Co₅RuGa₆ (space group No. 65) by r²SCAN => bare plasma frequency ωpl 3.29 eV, Fermi velocity vF (rms) 4.94 ×10⁵ m/s, bulk resistivity × electron mean free path 24.8 ×10⁻¹⁶ Ω m², plasma frequency along the direction where it is lowest 3.14 eV, maximum plasma frequency 3.54 eV, electrical resistivity times electron mean free path (ρ·λ) for transport along the best axis 22.0 ×10⁻¹⁶ Ω m²
Gd₂GaGe (space group No. 38) by r²SCAN => bare plasma frequency ωpl 3.27 eV, Fermi velocity vF (rms) 5.27 ×10⁵ m/s, bulk resistivity × electron mean free path 25.1 ×10⁻¹⁶ Ω m², plasma frequency along the direction where it is lowest 2.40 eV, maximum plasma frequency 4.39 eV, electrical resistivity times electron mean free path (ρ·λ) for transport along the best axis 14.0 ×10⁻¹⁶ Ω m²
ScZrFeRh (space group No. 99) by r²SCAN => bare plasma frequency ωpl 3.42 eV, Fermi velocity vF (rms) 5.03 ×10⁵ m/s, bulk resistivity × electron mean free path 22.4 ×10⁻¹⁶ Ω m², plasma frequency along the direction where it is lowest 3.33 eV, maximum plasma frequency 3.60 eV, electrical resistivity times electron mean free path (ρ·λ) for transport along the best axis 22.0 ×10⁻¹⁶ Ω m²
Ca₂CoRu₃Si₄ (space group No. 115) by r²SCAN => bare plasma frequency ωpl 3.11 eV, Fermi velocity vF (rms) 3.39 ×10⁵ m/s, bulk resistivity × electron mean free path 18.9 ×10⁻¹⁶ Ω m², plasma frequency along the direction where it is lowest 2.86 eV, maximum plasma frequency 3.22 eV, electrical resistivity times electron mean free path (ρ·λ) for transport along the best axis 17.3 ×10⁻¹⁶ Ω m²
La₂IrSn₂ (space group No. 12) by r²SCAN => bare plasma frequency ωpl 2.36 eV, Fermi velocity vF (rms) 3.69 ×10⁵ m/s, bulk resistivity × electron mean free path 34.8 ×10⁻¹⁶ Ω m², plasma frequency along the direction where it is lowest 1.52 eV, maximum plasma frequency 3.28 eV, electrical resistivity times electron mean free path (ρ·λ) for transport along the best axis 19.6 ×10⁻¹⁶ Ω m²
Nb₃Au₂ (space group No. 139) by r²SCAN => bare plasma frequency ωpl 5.72 eV, Fermi velocity vF (rms) 6.30 ×10⁵ m/s, bulk resistivity × electron mean free path 10.3 ×10⁻¹⁶ Ω m², plasma frequency along the direction where it is lowest 4.22 eV, maximum plasma frequency 6.35 eV, electrical resistivity times electron mean free path (ρ·λ) for transport along the best axis 8.07 ×10⁻¹⁶ Ω m²
MnPt₆Au (space group No. 123) by r²SCAN => bare plasma frequency ωpl 4.47 eV, Fermi velocity vF (rms) 3.76 ×10⁵ m/s, bulk resistivity × electron mean free path 10.4 ×10⁻¹⁶ Ω m², plasma frequency along the direction where it is lowest 4.11 eV, maximum plasma frequency 4.64 eV, electrical resistivity times electron mean free path (ρ·λ) for transport along the best axis 9.81 ×10⁻¹⁶ Ω m²
Zr₂IrSi₂ (space group No. 71) by r²SCAN => bare plasma frequency ωpl 3.48 eV, Fermi velocity vF (rms) 3.77 ×10⁵ m/s, bulk resistivity × electron mean free path 16.6 ×10⁻¹⁶ Ω m², plasma frequency along the direction where it is lowest 2.73 eV, maximum plasma frequency 4.44 eV, electrical resistivity times electron mean free path (ρ·λ) for transport along the best axis 10.6 ×10⁻¹⁶ Ω m²
Co₂Pt₂O₇ (space group No. 227) by r²SCAN+U => bare plasma frequency ωpl 1.63 eV, Fermi velocity vF (rms) 1.68 ×10⁵ m/s, bulk resistivity × electron mean free path 35.4 ×10⁻¹⁶ Ω m², degree of transport spin polarisation 100 %
BiIn₂TeO₈ (space group No. 65) by r²SCAN => bare plasma frequency ωpl 2.56 eV, Fermi velocity vF (rms) 5.49 ×10⁵ m/s, bulk resistivity × electron mean free path 41.9 ×10⁻¹⁶ Ω m², plasma frequency along the direction where it is lowest 0.58 eV, maximum plasma frequency 4.12 eV, electrical resistivity times electron mean free path (ρ·λ) for transport along the best axis 16.1 ×10⁻¹⁶ Ω m²
SrIr₂InSn (space group No. 129) by r²SCAN => bare plasma frequency ωpl 3.75 eV, Fermi velocity vF (rms) 5.57 ×10⁵ m/s, bulk resistivity × electron mean free path 20.1 ×10⁻¹⁶ Ω m², plasma frequency along the direction where it is lowest 3.57 eV, maximum plasma frequency 3.83 eV, electrical resistivity times electron mean free path (ρ·λ) for transport along the best axis 18.2 ×10⁻¹⁶ Ω m²
Mg₂Zn₅ (space group No. 72) by r²SCAN => bare plasma frequency ωpl 6.54 eV, Fermi velocity vF (rms) 10.1 ×10⁵ m/s, bulk resistivity × electron mean free path 12.2 ×10⁻¹⁶ Ω m², plasma frequency along the direction where it is lowest 6.32 eV, maximum plasma frequency 6.73 eV, electrical resistivity times electron mean free path (ρ·λ) for transport along the best axis 11.6 ×10⁻¹⁶ Ω m²
Hf₂AuSi₂ (space group No. 127) by r²SCAN => bare plasma frequency ωpl 3.08 eV, Fermi velocity vF (rms) 3.94 ×10⁵ m/s, bulk resistivity × electron mean free path 22.7 ×10⁻¹⁶ Ω m², plasma frequency along the direction where it is lowest 2.67 eV, maximum plasma frequency 3.77 eV, electrical resistivity times electron mean free path (ρ·λ) for transport along the best axis 16.0 ×10⁻¹⁶ Ω m²
Mg₂Hg (space group No. 62) by r²SCAN => bare plasma frequency ωpl 6.31 eV, Fermi velocity vF (rms) 9.66 ×10⁵ m/s, bulk resistivity × electron mean free path 12.9 ×10⁻¹⁶ Ω m², plasma frequency along the direction where it is lowest 6.15 eV, maximum plasma frequency 6.41 eV, electrical resistivity times electron mean free path (ρ·λ) for transport along the best axis 12.8 ×10⁻¹⁶ Ω m²
Pu₂Rh₃Al (space group No. 166) by r²SCAN => bare plasma frequency ωpl 2.72 eV, Fermi velocity vF (rms) 2.84 ×10⁵ m/s, bulk resistivity × electron mean free path 20.6 ×10⁻¹⁶ Ω m², plasma frequency along the direction where it is lowest 2.56 eV, maximum plasma frequency 3.02 eV, electrical resistivity times electron mean free path (ρ·λ) for transport along the best axis 17.4 ×10⁻¹⁶ Ω m²
AgHf2S4 (space group Fd-3m) by r²SCAN => bare plasma frequency ωpl 2.97 eV, Fermi velocity vF (rms) 3.87 ×10⁵ m/s, bulk resistivity × electron mean free path 23.5 ×10⁻¹⁶ Ω m²
TaIrPd₂ (space group No. 38) by r²SCAN => bare plasma frequency ωpl 2.72 eV, Fermi velocity vF (rms) 3.54 ×10⁵ m/s, bulk resistivity × electron mean free path 29.1 ×10⁻¹⁶ Ω m², plasma frequency along the direction where it is lowest 2.05 eV, maximum plasma frequency 3.05 eV, electrical resistivity times electron mean free path (ρ·λ) for transport along the best axis 24.4 ×10⁻¹⁶ Ω m²
ScMg₂Ag₂ (space group No. 65) by r²SCAN => bare plasma frequency ωpl 5.42 eV, Fermi velocity vF (rms) 7.05 ×10⁵ m/s, bulk resistivity × electron mean free path 12.4 ×10⁻¹⁶ Ω m², plasma frequency along the direction where it is lowest 5.16 eV, maximum plasma frequency 5.63 eV, electrical resistivity times electron mean free path (ρ·λ) for transport along the best axis 11.7 ×10⁻¹⁶ Ω m²
Mg₂Pd₃Pt₃ (space group No. 47) by r²SCAN => bare plasma frequency ωpl 5.73 eV, Fermi velocity vF (rms) 4.20 ×10⁵ m/s, bulk resistivity × electron mean free path 7.29 ×10⁻¹⁶ Ω m², plasma frequency along the direction where it is lowest 5.38 eV, maximum plasma frequency 6.04 eV, electrical resistivity times electron mean free path (ρ·λ) for transport along the best axis 6.78 ×10⁻¹⁶ Ω m²
CaCrFeC₂ (space group No. 119) by r²SCAN => bare plasma frequency ωpl 3.05 eV, Fermi velocity vF (rms) 3.38 ×10⁵ m/s, bulk resistivity × electron mean free path 18.3 ×10⁻¹⁶ Ω m², plasma frequency along the direction where it is lowest 1.55 eV, maximum plasma frequency 3.57 eV, electrical resistivity times electron mean free path (ρ·λ) for transport along the best axis 13.4 ×10⁻¹⁶ Ω m²
Ba₄Ag₂In (space group No. 166) by r²SCAN => bare plasma frequency ωpl 2.41 eV, Fermi velocity vF (rms) 3.80 ×10⁵ m/s, bulk resistivity × electron mean free path 33.2 ×10⁻¹⁶ Ω m², plasma frequency along the direction where it is lowest 2.39 eV, maximum plasma frequency 2.45 eV, electrical resistivity times electron mean free path (ρ·λ) for transport along the best axis 33.0 ×10⁻¹⁶ Ω m²
MgNi3Zn2 (space group P4/mmm) by r²SCAN => bare plasma frequency ωpl 5.78 eV, Fermi velocity vF (rms) 7.52 ×10⁵ m/s, bulk resistivity × electron mean free path 11.6 ×10⁻¹⁶ Ω m², plasma frequency along the direction where it is lowest 5.39 eV, maximum plasma frequency 6.48 eV, electrical resistivity times electron mean free path (ρ·λ) for transport along the best axis 9.27 ×10⁻¹⁶ Ω m²
LaRuSn₂ (space group No. 63) by r²SCAN => bare plasma frequency ωpl 3.17 eV, Fermi velocity vF (rms) 4.31 ×10⁵ m/s, bulk resistivity × electron mean free path 22.5 ×10⁻¹⁶ Ω m², plasma frequency along the direction where it is lowest 2.59 eV, maximum plasma frequency 3.99 eV, electrical resistivity times electron mean free path (ρ·λ) for transport along the best axis 14.6 ×10⁻¹⁶ Ω m²
Sc₂Rh₂Zn (space group No. 71) by r²SCAN => bare plasma frequency ωpl 4.35 eV, Fermi velocity vF (rms) 4.84 ×10⁵ m/s, bulk resistivity × electron mean free path 13.4 ×10⁻¹⁶ Ω m², plasma frequency along the direction where it is lowest 3.42 eV, maximum plasma frequency 5.34 eV, electrical resistivity times electron mean free path (ρ·λ) for transport along the best axis 9.11 ×10⁻¹⁶ Ω m²